{"formula": "Y-doped wurtzite AlN with Y on 16.7% of cation sites", "case": "fully relaxed, single Al₄₀Y₈N₄₈ SQS, single domain", "xc": "r²SCAN+rVV10", "frozen-ion piezoelectric constant e33 [C/m²]": -0.50, "e33^int [C/m²]": 2.29, "C33 (clamped-ion) [GPa]": 408}